DFT results

According to TASK, an As vacancy in the interface region of Al2O3 on As-terminated GaAs(001) (at a depth of 0.7 Å in GaAs, measured from interface 1 between its upper As-terminated (001) face and Al2O3) (remark: one site in one model; shallow levels aren't counted; includes a wider rearrangement of the stack; the defect moves or rebonds away from this site; the carrier is trapped on other atoms nearby) has a stable charge state at the VBM of GaAs of 0.00 e and a q (EF at GaAs CBM) of -2 e.